Calculated properties

When the (01-12) SrSnTe2 surface (P-3m1, no. 164) is calculated with r2SCAN, the surface energy σ is 0.33 J/m^2. When the (0001) Ta3Nb4N8 surface (P-6m2, no. 187) is calculated with r2SCAN, the surface energy σ is 1.04 J/m^2. We ran r²SCAN+U on NaNi2O4 (R-3m) and found that its net magnetization is 0.00 μ_B/atom. When Li6Ba8Ca2NF23 (I4/mmm, no. 139) is calculated with r2SCAN, the net magnetization is 0.00 μ_B/atom.